Computed values

gaseous SnMe(OMe)2, name: dimethoxo(methyl)tin; ωB97X-D3(BJ); Sn–C interatomic distance (central atom to ligand) 2.144 Å; Sn–O interatomic distance (central atom to ligand) 1.979 Å; min ∠C-Sn-O 103 deg; maximum C-Sn-O angle 104 deg; O-Sn-O bond angle 105 deg
gaseous SnMeI⁺, doublet, cation of: iodo(methyl)tin; ωB97X-D3(BJ); Sn–C interatomic distance 2.172 Å; Sn–I interatomic distance 2.566 Å; C–Sn–I interatomic angle 115 deg
gaseous SnMe(NH2)2⁺, singlet, cation of: diamido(methyl)tin; ωB97X-D3(BJ); Sn–C interatomic distance 2.092 Å; Sn–N interatomic distance (central atom to ligand) 1.931 Å; C–Sn–N interatomic angle 124 deg; N-Sn-N bond angle 112 deg
gaseous SnMe2(OMe)⁺, singlet, cation of: methoxodimethyltin; ωB97X-D3(BJ); Sn–C interatomic distance (central atom to ligand) 2.087 Å; Sn–O interatomic distance 1.898 Å; C-Sn-C bond angle 137 deg; min ∠C-Sn-O 109 deg; maximum C-Sn-O angle 115 deg